Simulation summary

Calculations on the (110) face of CsCl-type ScPt (9.2 Å slab) with rev-vdW-DF2 yield a work function of 3.83 eV.

With BEEF-vdW, we obtain for neutral Zn(Al) (13-fold site) in FeZn₂Al₆ [P-62m] (27-atom simulation cell, with respect to the elemental phases) a formation energy of 0.23 eV.

Calculations on neutral v(V) (next to 2 C and 4 N) in Ti₄V₃C₂N₅ [P-1] (28-atom simulation cell, with respect to the elemental phases) with MS1 (remark: doubtful: it includes the strain energy of another functional's geometry) yield a formation energy of 2.45 eV.

With HSE06, we obtain for neutral Gaᵢ in Ga₆P₂AsSb₃ [P1] (24-atom supercell) a calculated widest gap near the Fermi level of 0.668 eV and a calculated gap between filled and empty levels of 0.000 eV.

With HISS+SOC, we obtain for the (100) face of IrAsTe [P2₁/c] (12.4 Å slab) (remark: doubtful: it includes the strain energy of another functional's geometry) a surface energy of 0.87 J/m2.

With HSE06, we obtain for the (100) face of AcZn₂VN₄ [I-42m] (10.7 Å slab) a mean distance to the nearest neighbour of 1.946 Å, a distance between the film's outermost nuclei of 9.935 Å and a shortest distance between two atoms of 1.764 Å.

Calculations on Cs2CaI2Cl2 [I4/mmm] with r2SCAN yield a hole mass (harmonic mean over directions) of 1.258 m_e.

Calculations on Rh(Mo) in A15 Mo₃Ge (site fraction 1/24) with HSE06 yield a density of states within about 0.4 eV of the Fermi level of 0.435 states/eV per atom.

Calculations on the (100) face of YFeF₆ [C2/m] (10.5 Å slab) with HSE06 yield an ionization potential of 10.79 eV.

Calculations on Ti₃NbC₂N₂ [R3m] with PBEsol yield a formation energy of -1.31 eV/atom.

With HSE06+D3, we obtain for a nanosheet of TaMoReS₆ [Cm] (layer count 2) a calculated smallest direct gap of 1.729 eV.

Calculations on P(Se) in PdSiS₂Se [C2/m] (site fraction 1/6) with vdW-DF-C09 yield a net spin moment of the cell of 1 μB and a largest spin moment on one atom of 0.442 μB.

Calculations on LiCuGa₂Se₄ [I-42m] with PBEsol yield a density of 4.977 g/cm³, a mean distance to the nearest neighbour of 2.403 Å, a lattice constant a of 5.525 Å, a lattice constant c of 11.49 Å and a mean distance from Ga to its 4 nearest neighbours of 2.434 Å.

Calculations on MgPbSnSe₃ [P3m1] with HISS yield a calculated band gap of 0.66 eV.

With HSE06, we obtain for NaSe (sodium diselenide) [P6₃/mmc] an electron effective mass of 0.35 m_e.

Calculations on GeTe₂ (germanium ditelluride) [C2/c] with HSE12s yield a calculated band gap of 0.38 eV. Measurements on GeTe2 (phase not stated) find an optical gap of 0.84 eV (film, annealed at 80 °C, partly crystallised, Tauc plot).

With HSE06, we obtain for a (0001)-oriented slab of Rh (rhodium metal) (ca. 13 Å thick) a calculated band gap of 0.00 eV.

With PBEsol, we obtain for the (010) face of CaCuIn₂ [Cmcm] (5.3 Å slab) a surface energy of 0.78 J/m2.

With r2SCAN, we obtain for HfCoIn5 [P4/mmm] a density of states within about 0.4 eV of the Fermi level of 0.434 states/eV per atom.

With r2SCAN+SOC, we obtain for neutral V(Rh) in Sc₂RhZn [Fm-3m] (32-atom simulation cell, with respect to the elemental phases) a formation energy of 2.66 eV.

With mBEEF, we obtain for Ta4PdIr11 [Amm2] (close pair) a density of states within about 0.4 eV of the Fermi level of 0.389 states/eV per atom.

Calculations on Hf(La) (site 1 of 2) in LaAlGe (lanthanum aluminum germanide) [P6₃/mmc] (site fraction 1/12) with vdW-DF3-opt2 yield a density of states within about 0.4 eV of the Fermi level of 0.420 states/eV per atom.

With LDA, we obtain for neutral V(F) (site 1 of 3) in KTeOF₃ [P2₁] (24-atom supercell) a calculated widest gap near the Fermi level of 2.968 eV and a calculated gap between filled and empty levels of 0.528 eV.

Calculations on K2Na2SSe [P4mm] with HISS yield a calculated widest gap near the Fermi level of 3.632 eV and a calculated gap between filled and empty levels of 3.632 eV.

Calculations on neutral P(Al) in NiAs-type aluminum phosphide [P6₃/mmc] (72-atom supercell) with r2SCAN yield a mean outward shift of the defect site's first shell of neighbours of -0.045 Å and a largest shift of a host atom of 0.055 Å.

Calculations on Sc(U) (site 1 of 4) in U₄B₃C₅ [Pmm2] (25% Sc doping) with SOGGA11 yield a density of states within about 0.4 eV of the Fermi level of 0.826 states/eV per atom.

Calculations on a nanosheet of B₂S₂O₉ [C2] (number of layers: 1) with r2SCAN+D4 yield a cleavage energy of 0.20 J/m2.

Calculations on the (100) surface of Mg6RhAg [I4/mmm] (6.8 Å film) with r2SCAN yield a surface energy of 0.96 J/m2.

Calculations on the (101) face of Sc₃PdGa₂ [P4/mmm] (9.4 Å slab) with r2SCAN yield a surface energy of 1.57 J/m2.

Calculations on neutral Te(Mo) (site 3 of 3) in TaMo₃Se₄Te₄ [Cm] (24-atom simulation cell, with respect to the elemental phases) with HSE06 (remark: doubtful: it includes the strain energy of another functional's geometry) yield a formation energy of 3.64 eV.

Calculations on Cs₃HSe₂O₈ phase III with HSE06 yield a mean distance from Cs to its 9 nearest neighbours of 3.268 Å.

Calculations on Tl(In) (site 1 of 2) in BaIn₂O₄ [P2₁/m] (site fraction 1/8) with HSE06 (remark: doubtful: it includes the strain energy of another functional's geometry) yield a substitution energy of 2.58 eV.